| Compound | Space group | Functional | Remark | Result |
|---|---|---|---|---|
| Ba₂AgAs | #160 | r²SCAN | doubtful | direction-averaged hole mass m_h (harmonic mean) 1.078 m_e |
| CsRbK₂OI₂ | #107 | GGA-PBEsol | - | B_0 13 GPa |
| Ba₂MgB₂S₆ | #12 | GGA-PBEsol | - | polycrystalline shear modulus in the Voigt-Reuss-Hill approximation 16.83 GPa; VRH-averaged elastic modulus E 44.92 GPa; polycrystalline Poisson's ratio ν (Hill average) 0.335; aggregate compressional wave velocity V_P 4.370 km s⁻¹; isotropic aggregate V_S 2.177 km s⁻¹; elastic Debye temperature θ_D 260.3 K |
| MgHf₂Sn | #123 | HSE12s | - | calculated band gap E_g 0.0 eV |